* gallium zinc oxide (amorphous, 5 Ga per 1 Zn), O atom (bonded to 2 Ga and 1 Zn at 1.82 to 2.00 Å) (the lower in coupling of 2 such), defect-free, melt-quenched sample 8: LAK on r2SCAN geometries (remark: such values missed their lab check; a learned potential made the glass) quadrupole coupling C_Q of ¹⁷O 4.88 MHz
* W on Mo's site in amorphous Mo2C, mean over sites: RPBE on r2SCAN geometries (remark: not checked against measurements; a learned potential made the glass; sites were chosen for an easy hop of the host's atom) binding energy to a neighbouring Mo vacancy (positive if they attract) -0.02 eV, barrier to hop into a neighbouring Mo vacancy 0.97 eV, activation energy of the vacancy hop relative to Mo's own (barrier difference less binding) 0.17 eV